Computed values

| formula | space group | theory | result | measured |
|---|---|---|---|---|
| (O2)SnF5 | C2, No. 5 | r2SCAN+rVV10 shifted to the HSE06 gap | refractive index at 589 nm in a direction 8° from the a axis 1.54; nb(589 nm) 1.72; refractive index n for 589 nm light polarised almost normal to the a–b plane 2.01 | - |
| LiLa2PuS5 | Cmc21, No. 36 | r2SCAN shifted to the HSE06 gap | refractive index n along [100] at λ = 589 nm 2.90; nb(589 nm) 2.72; nc(589 nm) 2.61 | - |
| C4H12Cl4FeN | Pma2 | r2SCAN+rVV10 shifted to the HSE06 gap | refractive index n along [100] at λ = 589 nm 1.69; nb(589 nm) 1.66; nc(589 nm) 1.68 | - |
| Na4U3TiN8 | C2, No. 5 | r2SCAN shifted to the HSE06 gap | refractive index at 589 nm normal to the ab plane 2.27; nb(589 nm) 2.93; refractive index n along [100] at λ = 589 nm 3.17 | - |
| PbPdCl4 | I-4m2 | r2SCAN+rVV10 shifted to the HSE06 gap | ordinary-ray index of refraction at a wavelength of 589 nm 2.21; nc(589 nm) 1.97 | - |
| Rb2CdSnTe4 | I-42m, No. 121 | r2SCAN+rVV10 shifted to the HSE06 gap | ordinary-ray index of refraction at a wavelength of 589 nm 2.90; nc(589 nm) 3.31 | - |
| calcium tellurate (CaTeO4) | P21/c, No. 14 | r2SCAN shifted to the HSE06 gap | n(589 nm) at 25° from c 1.90; nb(589 nm) 1.93; refractive index at 589 nm in a direction 41° from the a axis 1.96 | - |
| K2MnCl4F2 | C2/m, No. 12 | r2SCAN+U shifted to the HSE06 gap | n (λ = 589 nm, E nearly ⊥ bc) 1.67; n(589 nm) at 7° from c 2.09; nb(589 nm) 2.11 | - |
| Na3PdRh3S8 | R-3m, No. 166 | r2SCAN shifted to the HSE06 gap | ordinary-ray index of refraction at a wavelength of 589 nm 4.12; nc(589 nm) 2.80 | - |
| Tl2BaMoCl8 | P2/m | r2SCAN+U+rVV10 shifted to the HSE06 gap | n(589 nm) at 27° from c 1.13; nb(589 nm) 1.70; refractive index at 589 nm in a direction 11° from the a axis 2.05 | - |
| Cs2La2PaS6 | C2/m | r2SCAN+rVV10 shifted to the HSE06 gap | refractive index at 589 nm normal to the ab plane 2.07; refractive index n along [100] at λ = 589 nm 2.55; nb(589 nm) 2.62 | - |
| BaMgSnAs2 | Cmc21, No. 36 | r2SCAN+rVV10 shifted to the HSE06 gap | refractive index n along [100] at λ = 589 nm 3.96; nb(589 nm) 3.60; nc(589 nm) 3.57 | - |
| Rb3SmTb2Te6 | C2/m, No. 12 | r2SCAN+rVV10 shifted to the HSE06 gap | refractive index at 589 nm normal to the ab plane 2.58; nb(589 nm) 2.87; refractive index n along [100] at λ = 589 nm 2.87 | - |
| K2ThI2Br4 | I4/mmm, No. 139 | r2SCAN+rVV10 shifted to the HSE06 gap | ordinary-ray index of refraction at a wavelength of 589 nm 1.89; nc(589 nm) 1.93 | - |
| Rb2NaBP2 | C2/m, No. 12 | r2SCAN+rVV10 shifted to the HSE06 gap | nb(589 nm) 2.05; refractive index n for 589 nm light polarised almost normal to the a–b plane 2.52; refractive index at 589 nm in a direction 4° from the a axis 2.65 | - |
| NaLiRhF5 | C2/c, No. 15 | r2SCAN shifted to the HSE06 gap | nb(589 nm) 1.56; n (λ = 589 nm, E nearly ⊥ bc) 1.57; n(589 nm) at 4° from c 1.66 | - |
| NiMnP2O7 | C2 | r2SCAN+U shifted to the HSE06 gap | n(589 nm) at 25° from c 1.71; refractive index at 589 nm in a direction 38° from the a axis 1.73; nb(589 nm) 1.74 | - |
| Rb3TiOF5 | I4mm, No. 107 | r2SCAN shifted to the HSE06 gap | ordinary-ray index of refraction at a wavelength of 589 nm 1.49; nc(589 nm) 1.60 | - |
| K2Ge2Se5 | P21/m, No. 11 | r2SCAN+rVV10 shifted to the HSE06 gap | refractive index at 589 nm in a direction 45° from the a axis 2.34; nb(589 nm) 2.35; n(589 nm) at 44° from c 2.39 | - |
| K2GaAlSe4 | I-4, No. 82 | r2SCAN+rVV10 shifted to the HSE06 gap | ordinary-ray index of refraction at a wavelength of 589 nm 2.37; nc(589 nm) 2.22 | - |
| PbS2O3 | Pbca, No. 61 | r2SCAN+rVV10 shifted to the HSE06 gap | refractive index n along [100] at λ = 589 nm 2.18; nb(589 nm) 2.22; nc(589 nm) 2.12 | - |
| Ag2PHSe4 | P1 | r2SCAN shifted to the HSE06 gap | refractive index for 589 nm light polarised at an angle of 40° to the b-axis 2.87; n(589 nm) at 17° from c 2.91; refractive index at 589 nm in a direction 46° from the a axis 3.07 | - |
| Al2Se5 | I4/m, No. 87 | r2SCAN+rVV10 shifted to the HSE06 gap | ordinary-ray index of refraction at a wavelength of 589 nm 3.96; nc(589 nm) 2.56 | - |
| KAgB2Cl8 | R-3 | r2SCAN shifted to the HSE06 gap | ordinary-ray index of refraction at a wavelength of 589 nm 1.75; nc(589 nm) 1.74 | - |
| Ni3Se4O10Cl2 | C2/m, No. 12 | r2SCAN+U shifted to the HSE06 gap | n(589 nm) at 28° from c 1.86; nb(589 nm) 2.01; refractive index at 589 nm in a direction 45° from the a axis 2.05 | - |
| KTl2YBr6 | R3, No. 146 | r2SCAN shifted to the HSE06 gap with spin–orbit coupling | ordinary-ray index of refraction at a wavelength of 589 nm 1.98; nc(589 nm) 1.93 | - |
| Li2Co(CO3)2·4H2O | C2/c, No. 15 | r2SCAN+U+rVV10 shifted to the HSE06 gap | nb(589 nm) 1.53; refractive index at 589 nm in a direction 37° from the a axis 1.59; n(589 nm) at 24° from c 1.65 | - |
| lead fluoride sulfate (Pb2(SO4)F2) | C2/c, No. 15 | r2SCAN shifted to the HSE06 gap | nb(589 nm) 1.90; nc(589 nm) 1.90; refractive index n at 589 nm for polarisation normal to (100) 1.92 | refractive index 1.873 (grandreefite, single crystal, at 589 nm, middle principal value), refractive index 1.897 (grandreefite, single crystal, at 589 nm, greatest principal value) |
| RbPm(SeO4)2 | P-3, No. 147 | r2SCAN shifted to the HSE06 gap | ordinary-ray index of refraction at a wavelength of 589 nm 1.62; nc(589 nm) 1.66 | - |
| Cs3Ce2TbS6 | C2/m | r2SCAN+rVV10 shifted to the HSE06 gap | refractive index at 589 nm normal to the ab plane 2.02; refractive index n along [100] at λ = 589 nm 2.09; nb(589 nm) 2.09 | - |
| SrLa2P2N6 | P-1, No. 2 | r2SCAN shifted to the HSE06 gap | n(589 nm) at 58° from c 2.28; refractive index for 589 nm light polarised at an angle of 16° to the b-axis 2.41; refractive index at 589 nm in a direction 30° from the a axis 2.44 | - |
| C13H8CuF3N2Se | C2/m, No. 12 | r2SCAN+rVV10 shifted to the HSE06 gap | refractive index at 589 nm in a direction 48° from the a axis 1.63; nb(589 nm) 2.29; n(589 nm) at 23° from c 2.32 | - |